Computed values

| Compound | Symmetry | Functional | Calculated VBM–CBM gap [eV] |
|---|---|---|---|
| PdCuAsO | P4/nmm, #129 | r2SCAN meta-GGA | 0.00 |
| KLi4NbO5 | P-1, #2 | r2SCAN meta-GGA | 4.49 |